Calculated properties

1. Zr3Ir (Pm-3n): DFT-PBEsol (remark: doubtful: the cell is unstable against strain in DFT) single-crystal elastic constant C11 202.4 GPa, single-crystal elastic constant C12 125.7 GPa, single-crystal elastic constant C44 -23.97 GPa
2. antifluorite magnesium methanide: r²SCANh calculated largest gap near E_F 1.584 eV, calculated energy gap between occupied and unoccupied states 1.584 eV
3. Ru2Ni3PtAl6 (P4/mmm): vdW-DF2 density of states within about 0.4 eV of the Fermi energy 0.378 states/eV per atom
4. Sr3Mn2FeO9 (P3m1), Rb substituting for Sr (site 2 of 3), 1 in 9: optB88-vdW (remark: doubtful: it includes the strain energy of another functional's geometry) substitutional energy 4.73 eV
5. HfCu2Al (P63/mmc): DFT-HSE06 density of states within about 0.2 eV of the Fermi energy 0.241 states/eV per atom
6. PdNi2AuIn6 (Pm): vdW-DF-cx (remark: doubtful: it includes the strain energy of another functional's geometry) formation energy from the elements -0.17 eV/atom
7. (110) Sc4RhPd3 surface (P4/mmm, #123), 6.8 Å film: DFT-r2SCAN vacuum work function 3.76 eV
8. ScCuSSe (C2/m, #12): PET-OMat-S (machine-learned potential) (remark: without LO-TO splitting) top zone-centre optical mode 306 1/cm